DFT results

revTPSS run on Sc2MnAgC (P4/mmm) finished: average DOS within approximately ±0.4 eV of the Fermi level = 0.613 states/eV per atom, highest spin magnetic moment among all atomic sites = 2.734 μB
r²SCAN+rVV10 run on R-phase BFO, +5.4% shear strain between [0001] and [11-20] finished: highest spin magnetic moment among all atomic sites = 3.864 μB, strain energy = 4.538 meV/atom, σ_shear = 2.196 GPa [measured: unstrained BiFeO3 (R3c): ordered moment 3.75 μB (for Fe)]
LDA run on Hf4WMn5 (P4/mmm) finished: average DOS within approximately ±0.2 eV of the Fermi level = 0.996 states/eV per atom, highest spin magnetic moment among all atomic sites = 0.001 μB
SOGGA run on VRhTe (F-43m) finished: lowest Γ-point phonon frequency excluding acoustic modes (imaginary reported as negative) = 160.5 cm-1
HSE run on Ba4MgO5 (I4/m) finished: calculated E_g (direct) = 3.674 eV, hole effective mass (harmonic mean over directions) = 0.949 m₀
GGA-PBEsol run on Zn3SbI3 (Pm) finished: lowest Γ-point phonon frequency excluding acoustic modes (imaginary reported as negative) = 30.01 cm-1
r²SCAN+SOC run on ordered In0.75Ga0.25P0.75Sb0.25 (Amm2) finished: E_f = -0.33 eV per atom
PET-MAD-S 1.6 (machine-learned potential) run on CdHg2Zn3Se6 (Pmm2) finished: E_f = -0.63 eV per atom